According to r²SCAN shifted to the HSE06 gap, F5 Li1 Se1 (Cc) has a refractive index n (λ → ∞) of 1.51, an electronic dielectric constant of 2.29, an index of refraction at 589 nm of 1.53, a double refraction at long wavelengths of 0.121, a double refraction for 589 nm light of 0.128 and an Abbe value of 51.